Calculated properties

Task: estimate the HSE06 result for the (100) surface plane of PbSnS2 [Pmmn, No. 59] (8.2 Å film) (remark: doubtful: it includes the strain energy of another functional's geometry).
Answer: surface formation energy 0.09 J/m²